Calculated properties

monoclinic Hf0.5Zr0.5O2, space group P21/c, with C substituted on 6.25% of the cation sublattice, relaxed lattice parameters and positions (zero stress), one Hf15Zr15C2O64 SQS, no configurational averaging
functional: r2SCAN meta-GGA
remark: not checked against measurements
ΔE relative to the polar Pca2_1 phase: -58.8 meV per formula unit

fcc Al Σ9[1-10](552)/(-1-12) ATGB
functional: r2SCAN meta-GGA
shortest Al–Al interatomic distance: 2.57 Å

OsAl [Pm-3m, no. 221], F bound to the Os vacancy, F coordinated by 2 Al, vacancy formation energy included, F from HF releasing H2, removed Os referenced to elemental Os
functional: r2SCAN meta-GGA
remark: not checked against measurements
energy of solution ΔE_sol (ZPE not included): 2.30 eV
dissolution energy including zero-point vibrational energy: 2.22 eV

F interstitial defect in amorphous Ga2O3, fluoride site at q = -1, F–Ga bond lengths 2.07 and 2.18 Å, Fermi level at the CBM, referenced to ½F2
functional: DD-PBE0
remark: a learned potential made the glass; not checked against measurements; one site in one model
E_f (q = -1): -4.11 eV

Al(CH3)2* + TiCl4* → Al(CH3)2Cl* + TiCl3* step on the (110) surface of Al3Ti with Al termination
functional: optB88-vdW//rev-vdW-DF2
remark: this method puts whole depositions too far uphill; an adsorbate has partly split
surface reaction energy ΔE, each adsorbate in its own cell: 0.46 eV

a parallel bilayer of CdI2-type ZnCl2 on H-MoTe2 sliding from AbA BcA to AbA CaB stacking, sites lettered from the bottom, anions in capitals, strained to a common lattice
functional: rev-vdW-DF2
remark: not checked against measurements; sensitive to the choice of valence shells
interlayer binding energy (in AbA BcA stacking): 16.13 meV/Å²
sliding barrier (out of AbA BcA stacking): 16.05 meV per unit cell
sliding barrier per area (out of AbA BcA stacking): 1.486 meV/Å²
activation energy for sliding away from AbA CaB stacking: 5.22 meV per unit cell
peak interlayer shear stress (out of AbA BcA stacking): 313 MPa

Cu(111): BHOC(CH3)(CHC(CH3)(O))* -> BOC(CH3)(CHC(CH3)(O))* + H*
functional: optB88-vdW//rev-vdW-DF2
remark: not checked against measurements
surface reaction energy ΔE, each adsorbate in its own cell: 0.04 eV

Si(100)-(2×1), with one H on each dimer atom, reaction Si-H* + GaEt3 → Si-GaEt2* + C2H6 (ligand exchange on a hydrogen-ended surface), 1.18 nm² cell
functional: r²SCAN+rVV10
outward dipole change Δμ per cell (TS − initial surface): 0.25 e Å
Hirshfeld atomic charge q of the Si reaction center at the transition state: 0.01 e
Hirshfeld atomic charge q of the H reaction center at the transition state: -0.01 e
Hirshfeld atomic charge q of the Ga reaction center at the transition state: 0.34 e
Hirshfeld atomic charge q of the C reaction center at the transition state: -0.13 e
shift in the cell's dipole toward the vacuum after the step and purge of any gaseous product, referenced to the pre-step surface: 0.20 e Å

m-hafnium oxide, pair made of a N substitutional on O and an interstitial H atom (N_O–H_i), charge 0, at a 3-fold site of O, C1 symmetry, atom: the defect's N, with 1 H, 3 Hf and 2 O as neighbours
functional: r2SCAN meta-GGA
maximum eigenvalue of the atom's 3×3 on-site Hessian block (all other atoms frozen): 42.1 eV/Å²
on-site force constant along the intermediate principal axis (all other atoms fixed): 28.0 eV/Å²
on-site IFC (softest axis, other atoms fixed): 15.2 eV/Å²

the gas-phase reaction SbH2(NEt2) → SbH3 + EtN=CHMe
functional: ωB97M(2)//PBE0-D3(BJ)
remark: not checked against measurements
molar enthalpy of reaction, Δ_rH_m, at 298 K: 51.6 kJ/mol

gas-phase dissociative ionization e⁻ + TaCl3(OEt) → TaCl3 + OEt⁺ (rearranged) + 2 e⁻
functional: r²SCAN-D4//ωB97X-D3(BJ)
remark: not checked against measurements; a ground state's spin is unsure
thermochemical threshold at 0 K: 10.88 eV

amorphous ternary In-Zn-O oxide, In:Zn = 1:5 by atom count
functional: TASK
remark: a learned potential made the glass; this method's gaps are too narrow, to judge by measurements; larger cells give narrower gaps
calculated bandgap with tail states included: 1.79 eV

zinc-blende gallium arsenide, As self-interstitial (As_i), charge 0, spin 1/2, about Cs symmetry, nucleus: As with 4 Ga at 2.43 to 2.48 Å, 4.63 Å from the atom with the most spin, mean of 2 alike
functional: DD-PBE0 on HSE06 geometries
remark: the sign means little, as η is near 1
⁷⁵As nuclear quadrupole coupling constant: 7.50 MHz

indium zinc oxide (amorphous, 1 In per 3 Zn), In atom (bonded to 6 O at 2.12 to 2.30 Å) (the lower in coupling of 2 such), undefected host, quenched structure no. 3
functional: HSE06 on r²SCAN geometries
remark: such values missed their lab check, which had only other elements; a learned potential made the glass
C_Q(¹¹⁵In): -76 MHz

tBuOH adsorbed on bare TiN(100), non-dissociative adsorption, θ = 0.86 nm⁻²
functional: vdW-DF2
shortest bond from adsorbate O to surface Ti: 2.34 Å

bond scission of adsorbed CHCHC that gives CHC* and CH* on the Si-terminated (111) surface of NiSi2
functional: harmonic transition-state theory on RPBE//rev-vdW-DF2
remark: a much lower path may exist
log10 of the forward rate constant in s⁻¹ at 200 °C: -14.9
log10 of the forward rate constant in s⁻¹ at 300 °C: -10.0
log10 of the forward rate constant in s⁻¹ at 400 °C: -6.6
log10 of the backward rate constant in site⁻¹ s⁻¹ at 300 °C and unit coverages: 2.7